* F grain-boundary diffusion in the (202̄1)[12̄10] symmetric tilt GB of HCP Ru: DFT-r2SCAN (remark: this method missed its lab check) energy of the segregated solute minus that at its most stable site in bulk Ru -1.66 eV